compound & system & functional & nearest-neighbor Al-Te distance (charge state -1) [Å] \\
\hline
tellurium-I & aluminum interstitial (Alᵢ) & r2SCAN+rVV10 & 2.55 \\